We ran SG4 on FH2K3 (space group #71) and found that its bulk modulus is 18 GPa. We ran PET-MAD-S 1.6 (machine-learned potential) on Al5As3Se3 (space group #25) and found that its bulk modulus is 49 GPa. When Hf2Ga (space group I4/mmm) is calculated with PET-OMAD-S (machine-learned potential), the bulk modulus is 110 GPa. When CaSiZn (space group #12) is calculated with PET-MAD-S 1.6 (machine-learned potential), the bulk modulus is 63 GPa.